{"compound": "ZrMo3N4", "space_group": "P-6m2", "system": "P3m1 order with 6% unlike pairs", "method": "DFT (r2SCAN)", "density of states within about 0.4 eV of the Fermi level [states/eV per atom]": 0.419, "energy relative to the P-3m1 order [meV/atom]": 19.49}
{"compound": "Cu4 Li3 Nb1 O8", "space_group": "C2/m, no. 12", "method": "DFT (PBEsol)", "density of states within about 0.4 eV of the Fermi level [states/eV per atom]": 0.249, "spin polarisation near the Fermi level [%]": 1.18, "largest spin moment on one atom [μB]": 0.531}
{"compound": "Ge6 Mn3 Nb3 Y1", "space_group": "P6mm, no. 183", "system": "+1.6% equibiaxial strain in (0001)", "method": "DFT (PBEsol)", "density of states within about 0.4 eV of the Fermi level [states/eV per atom]": 0.515, "spin polarisation near the Fermi level [%]": 7.13, "largest spin moment on one atom [μB]": 2.067, "energy relative to the unstrained cell [meV/atom]": 7.146, "mean in-plane stress, positive in tension [GPa]": 4.311}
{"compound": "VPt2Si3", "space_group": "Pmc21", "system": "+2% biaxial strain in the (001) plane", "method": "DFT (r2SCAN)", "density of states within about 0.4 eV of the Fermi level [states/eV per atom]": 0.328, "energy relative to the unstrained cell [meV/atom]": 12.69, "mean in-plane stress, positive in tension [GPa]": 6.848}